Calculated properties

## K$_8$Tl$_3$Zn$_2$F$_{15}$ (potassium thallium zinc fluoride) (space group I4mm)
r2SCAN meta-GGA results
volume: 17.9 Å3/atom